Computed values

* Ta-W compound TaW in Cmmm: WC density of states at the Fermi level 0.726 states/eV per atom, mean Fermi velocity 6.569 10⁵ m/s
* HfSiN2 in P-6m2: rSCAN density of states at the Fermi level 0.057 states/eV per atom
* V-Fe compound VFe2 in P-3m1: DFT (PBE) density of states at the Fermi level 1.342 states/eV per atom, mean Fermi velocity 2.717 10⁵ m/s, spin polarisation near the Fermi level 12.41 %, largest spin moment on one atom 0.996 μB
* Ta4Ge3C in P-43m: SCAN density of states at the Fermi level 0.456 states/eV per atom
* RuWO5 (ruthenium tungsten oxide) in Amm2, +1.5% biaxial strain in the (100) plane, other dimensions held: r2SCAN meta-GGA density of states at the Fermi level 0.218 states/eV per atom
* rock-salt InN in Fm-3m, +0.75% shear strain between [110] and [001]: DFT (PBEsol) density of states at the Fermi level 0.004 states/eV per atom, energy relative to the unstrained cell 0.274 meV/atom, shear stress 0.936 GPa
* ZrN (zirconium nitride) in P-6m2: DFT (PBEsol) density of states at the Fermi level 0.908 states/eV per atom, mean Fermi velocity 2.841 10⁵ m/s
* HfCl3 in P-31m: DFT-LDA density of states at the Fermi level 0.729 states/eV per atom
* Pd3PtGe2V2 in Pm: RPBE density of states at the Fermi level 0.806 states/eV per atom, spin polarisation near the Fermi level 58.41 %, largest spin moment on one atom 1.353 μB
* WPI in P-6m2: DFT-LDA density of states at the Fermi level 0.491 states/eV per atom
* Ge3C in R3m, at 8 GPa: DFT (PBE) density of states at the Fermi level 0.155 states/eV per atom, mean Fermi velocity 5.643 10⁵ m/s
* V2CO in R-3m, +2% biaxial strain in the (0001) plane, other dimensions held: DFT (PBEsol) density of states at the Fermi level 0.558 states/eV per atom, mean Fermi velocity 3.845 10⁵ m/s, energy relative to the unstrained cell 13.58 meV/atom, mean in-plane stress, positive in tension 11.86 GPa
* Mg-Sc-Ag compound Mg3ScAg4 in Im-3m: DFT (PBEsol) density of states at the Fermi level 0.627 states/eV per atom
* Ag2Cl (silver chloride) in P-3m1: DFT (PBE) density of states at the Fermi level 0.177 states/eV per atom, mean Fermi velocity 8.429 10⁵ m/s, shear modulus (Hill average) 12.32 GPa, Young's modulus (Hill average) 34.29 GPa, elastic constant C11 59.96 GPa, elastic constant C12 36.31 GPa
* hexagonal diamond Sn in P63/mmc: DFT-LDA density of states at the Fermi level 0.023 states/eV per atom
* ordered Ga0.125Al0.875 in R-3m: r2SCAN meta-GGA density of states at the Fermi level 0.382 states/eV per atom